Simulation summary

## In$_3$Ga$_3$SeS$_2$Te$_3$ (P1, no. 1)
LDA results
remark: doubtful: it relaxed to a cell whose proportions differ from the given one's by over 8%
directionally averaged hole effective mass (harmonic mean): 0.187 m₀
mixing enthalpy with respect to Cm InGaSeTe and Cm InGaSTe: -0.129 meV atom⁻¹

## Al$_2$CO (R$\bar{3}$m, no. 166)
r²SCAN results
directionally averaged hole effective mass (harmonic mean): 0.621 m₀

## CsLiAgCl$_2$I (P2$_1$, no. 4)
r²SCAN results
remark: doubtful
directionally averaged hole effective mass (harmonic mean): 1.927 m₀

## Fr3Cs3H2Cl4 (C2/m)
r²SCAN results
remark: doubtful
directionally averaged hole effective mass (harmonic mean): 8.745 m₀

## ReAlGe (P4/nmm, no. 129)
r²SCAN results
remark: doubtful
directionally averaged hole effective mass (harmonic mean): 0.250 m₀

## BSiSbN$_4$ (R3, no. 146)
PBEsol results
directionally averaged hole effective mass (harmonic mean): 1.504 m₀

## CsVCl6 (F-43m)
EV93 results
remark: doubtful
directionally averaged hole effective mass (harmonic mean): 3.218 m₀

## Mg$_2$GeO$_4$ (Fddd, no. 70)
WC results
directionally averaged hole effective mass (harmonic mean): 1.496 m₀

## ZnHfN$_2$ (R$\bar{3}$m, no. 166)
AM05 results
directionally averaged hole effective mass (harmonic mean): 0.489 m₀
relative total energy (P3m1 phase taken as zero): 112.8 meV atom⁻¹

## MgSnS$_3$ (R$\bar{3}$, no. 148)
HLE17 results
directionally averaged hole effective mass (harmonic mean): 0.986 m₀

## Pb2CdSnTe4 (R-3m)
r²SCAN results
directionally averaged hole effective mass (harmonic mean): 0.247 m₀

## K$_2$AgIrH$_6$ (P$\bar{3}$m1, no. 164)
LDA+SOC results
directionally averaged hole effective mass (harmonic mean): 1.511 m₀
isotropic shear modulus μ (Hill approximation): 12.76 GPa
VRH Young's modulus: 33.12 GPa
elastic modulus C$_{11}$: 40.25 GPa
elastic modulus C$_{12}$: 14.09 GPa